Computed values

- high quartz (silicon(IV) oxide), +3% strain along the [0001] axis, no transverse cell relaxation: TPSS (remark: doubtful) directionally averaged hole effective mass (harmonic mean) 2.523 m_0
- tetragonal BaCaZr$_{2}$O$_{6}$ (P4/mmm), constrained to the SrCaZr$_{2}$O$_{6}$ lattice: r²SCAN average electron effective mass 0.51 m_0